With PBE, we obtain for CsCl-type AgZn (-0.5% uniaxial strain along [111]) a cell parameter a of 3.182 Å, a mass density of 8.930 g/cm3, an average nearest-neighbor distance of 2.743 Å, a minimum first-shell distance around Ag of 2.743 Å, a largest Ag–ligand distance in the first coordination shell of 2.760 Å and an average transverse strain of 0.165 %. Measurements on unstrained AgZn (CsCl type, Pm-3m) find a = 3.156 Å.
Calculations on L12 Pt₃In (Pm3̄m, cubic) (-1.6% biaxial strain in the (111) plane) with PBEsol yield a cell parameter a of 3.970 Å, a mass density of 18.59 g/cm3, an average nearest-neighbor distance of 2.778 Å, a minimum first-shell distance around In of 2.778 Å, a largest In–ligand distance in the first coordination shell of 2.836 Å and a perpendicular strain ε_⊥ along the (111) normal of 1.494 %. Experimentally, unstrained Pt3In (L1_2, Pm-3m) has a = 3.992 Å. Experimentally, unstrained Pt3In (yixunite, Pm-3m) has a density of 18.33 g/cm³ (given as specific gravity).
Calculations on TiO₂ (P4₂/nmc, tetragonal) (at 4 GPa) with PBEsol yield a cell parameter a of 3.351 Å, a unit-cell edge length c of 5.043 Å, a mass density of 4.684 g/cm3 and an average nearest-neighbor distance of 1.889 Å. When TiO2 (rutile, P42/mnm) at ambient pressure is measured, the density is 4.23 g/cm³ (natural mineral).
Calculations on YIn₃N₄ (Cmmm, orthorhombic) (+0.75% biaxial strain in the (100) plane) with PBE yield a cell parameter a of 6.673 Å, a unit cell dimension b of 9.532 Å, a unit-cell edge length c of 3.427 Å, a mass density of 7.458 g/cm3, an average nearest-neighbor distance of 2.368 Å and a minimum first-shell distance around N of 2.338 Å.